r2SCAN+rVV10 run on hydroxylated β-Ga2O3(010), with 5.8 terminal OH and 5.8 bridging OH per nm², surface Ga atom (bonded to 5 O, and to O of the adsorbate; 1.7 Å below the adsorbate-free surface's top heavy atom) beside the adsorbed product of the step O-ZnEt* + H2O → O-Zn(OH)* + C2H6 (earlier: ZnEt2 binds at O-H and loses Et as C2H6), coverage 0.73 per nm² (remark: the product may have lower forms) finished: minimum Ga–O bond length = 1.92 angstrom, max. Ga-O bond distance = 2.09 angstrom, length of the Ga-O bond to the adsorbed species = 2.05 angstrom